Computed values

Crystal; System; Method; Remark; O 1s binding energy shift in the initial-state approximation, relative to the O mean in the pristine film [eV]; O 1s BE shift (initial state only, same atom, defective minus pristine) [eV]
amorphous InGaZnO4; "O atom (bonded to 3 In and 1 Zn; 3.17 Å from the defect) at an O vacancy holding one H (charge -1; as H on metal; the missing O was bonded to 1 Ga and 3 Zn; nearest metals Zn at 1.8 Å, Zn at 1.9 Å, Zn at 2.0 Å, Ga at 3.0 Å and In at 3.3 Å)"; r²SCAN; "not checked against measurements; a learned potential made the glass; it may ionize in a larger cell; metals trap two of the electrons, and in HSE06 such forms are almost never as stable as charge +1; without the cell's charged background, about 0.2 eV higher per unit of positive charge; with the core hole its sign may differ"; -0.09; -0.12